Calculated properties

| formula | space group | system | functional | result |
|---|---|---|---|---|
| PdInGaTe3 | P3m1 | - | isotropic Eliashberg theory in r2SCAN | isotropic Eliashberg Tc (r2SCAN) 4.4 K |
| tetragonal BaICl | P4/nmm | - | r2SCAN | formation energy from the elements -2.6 eV/atom |
| trigonal Pb3Nb6Si4O26 | P31m | - | r2SCAN | volume per atom 14 A^3/atom |
| hexagonal Hf5CSb3 | P63/mcm | - | r2SCAN+rVV10 | ρ 12.31 g/cc; E_hull (compound itself excluded from the hull) 44 meV atom⁻¹; cohesive energy per atom 6.21 eV/atom; D(EF) 0.67 per eV per atom |
| tetragonal Pb3TiO6 | P4bm | - | PBEsol | computed min. direct gap 1.09 eV; computed energy gap including spin-orbit interaction 1.05 eV |
| Cs2OsO4F2 | Cmc21 | temperature: 300 | Boltzmann equation in PET-MAD, on a structure that the potential relaxed and DFT didn't | fractional contribution of the wave-like channel to κph at T = 300 K from the BTE using a machine-learning potential (MLP) 26 %; fractional four-phonon scattering rate Γ4/Γ_tot of heat-carrying phonons at 300 K from the Boltzmann transport equation (BTE) using an ML interatomic potential 16 %; MLIP-BTE mean free path Λ50 at 50% thermal conductivity accumulation at 300 K 6.3 nm |
| hexagonal YMgRh4 | P63mc | - | PBEsol | ρ 8.86 g/cc; D(EF) 0.55 per eV per atom |
| CuBr-IV | P4/nmm | temperature: 300, bands: hse06, carriers: holes, doping: 19 | strained cells' stresses (r2SCAN+rVV10) | longitudinal elastic constant cl (input to AMSET) 39 GPa |